Calculated properties

Compound & Symmetry & Case & Method & Remark & Result \\
\hline
Al6WTa & C2/m, No. 12 & - & PET-MAD-S 1.6 (machine-learned potential) & - & shear modulus (Hill average) 100.5 GPa; Young's modulus (Hill average) 243.7 GPa \\
CuNb & P-6m2, No. 187 & - & r2SCAN & - & formation energy 0.3 eV/atom \\
InAlO3 & R32 & +1% biaxial strain in the (0001) plane, other dimensions held & revPBE+D3(BJ) & doubtful & hole mass (harmonic mean over directions) 1.895 m_e \\
CuCo2 & P-3m1, No. 164 & - & PBEsol & - & mean Fermi velocity 3.690 10⁵ m/s; spin polarisation near the Fermi level -56.02 %; largest spin moment on one atom 1.578 μB \\